Cd5Hg2S6Se [No. 44]
functional: Stillinger-Weber (force field)
Voigt–Reuss–Hill shear modulus: 34.45 GPa
Hill-averaged Young's modulus: 87.03 GPa
Hill-averaged Poisson ratio: 0.263
polycrystalline P-wave velocity: 4.305 km/s
shear sound speed (polycrystalline): 2.441 km/s
θ_D from elastic constants: 275.1 K

BaAgBiSeS2 [No. 6]
functional: DFT (PBEsol)
Voigt–Reuss–Hill shear modulus: 22.33 GPa
Hill-averaged Young's modulus: 57.31 GPa
largest normal-mode wavenumber at the simulation cell's Brillouin-zone center: 245.1 cm⁻¹
mixing enthalpy with respect to P21/m BaAgBiSe3 and P21/m BaAgBiS3: 11.66 meV atom⁻¹
Hill-averaged Poisson ratio: 0.283
polycrystalline P-wave velocity: 3.432 km/s

PtRhCu2 [No. 65]
functional: PET-OMat-S (machine-learned potential)
Voigt–Reuss–Hill shear modulus: 62.60 GPa
Hill-averaged Young's modulus: 168.6 GPa
Hill-averaged Poisson ratio: 0.346
polycrystalline P-wave velocity: 4.508 km/s
shear sound speed (polycrystalline): 2.186 km/s
θ_D from elastic constants: 307.4 K

VPdAl2 [No. 123]
functional: PET-MAD-S 1.6 (machine-learned potential)
Voigt–Reuss–Hill shear modulus: 69.56 GPa
Hill-averaged Young's modulus: 180.4 GPa
stiffness matrix element C11: 226.9 GPa
stiffness matrix element C12: 105.7 GPa
stiffness matrix element C13: 123.4 GPa
stiffness matrix element C33: 178.0 GPa